LuTiB2O6 in R-3 / PBE / calculated band-gap energy 0.0 eV
TaNbC2 in C2/m / PBEsol / a-axis lattice constant 13.68 angstrom / b lattice parameter 3.147 angstrom / unit cell dimension c 6.284 angstrom / theoretical density 11.27 g/cm^3 / avg. NN distance rNN 2.210 angstrom / ∠(a, c) of the conventional cell 103.3 deg
HfZr3Au6In6 in I-42m, Sn substituting for In (next to 4 Au, 2 Hf, 4 In and 2 Zr), 8.33% Sn / PBE / D(E) averaged from about 0.4 eV below to about 0.4 eV above EF 0.605 states/eV per atom
Cd2TeS in P-4m2 / PBE / a-axis lattice constant 4.447 angstrom / unit cell dimension c 6.268 angstrom